With r²SCAN, we obtain for V12Rh3Ga (Pmmm, orthorhombic) a stiffness coefficient c11 of 412 GPa, a stiffness coefficient c12 of 124 GPa, a stiffness coefficient c13 of 128 GPa, a stiffness coefficient c22 of 406 GPa, a stiffness coefficient c23 of 131 GPa and a stiffness coefficient c33 of 402 GPa.

Calculations on C12H17NO4 (C2/c, monoclinic) with r2SCAN+rVV10 yield a stiffness coefficient c44 of 28.2 GPa, a stiffness coefficient c55 of 3.5 GPa, a stiffness coefficient c66 of 4.8 GPa, a stiffness coefficient c15 of 0.3 GPa, a stiffness coefficient c25 of -0.7 GPa and a stiffness coefficient c35 of 1.9 GPa.